Calculated properties

Q: What does r²SCAN+D3(BJ) give for Zr2V2CN (space group P2/m)?
A: The min. optical phonon freq. at Γ (imag. as negative) is 154.3 cm-1.

Task: estimate the DFT (r2SCAN) result for KAs<sub>4</sub>O<sub>6</sub>Br (space group P6/mmm, hexagonal).
Answer: min. optical phonon freq. at Γ (imag. as negative) 33.54 cm-1, lattice thermal conductivity at room temperature, averaged over x, y and z 3.189 W m-1 K-1, lattice thermal conductivity perpendicular to the c axis at room temperature 4.552 W m-1 K-1, c-axis lattice thermal conductivity at room temperature 0.462 W m-1 K-1 and lattice thermal conductivity (κ<sub>xx</sub> + κ<sub>yy</sub> + κ<sub>zz</sub>)/3 at room temperature with one isotope per element 3.191 W m-1 K-1

Task: estimate the r²SCAN+D3(BJ) result for VF<sub>5</sub> (space group Cc, monoclinic) (at 1 GPa).
Answer: min. optical phonon freq. at Γ (imag. as negative) 18.28 cm-1

Task: estimate the DFT (r2SCAN) result for Y<sub>6</sub>InAgZn<sub>4</sub> (space group I4/mmm, tetragonal).
Answer: min. optical phonon freq. at Γ (imag. as negative) 38.76 cm-1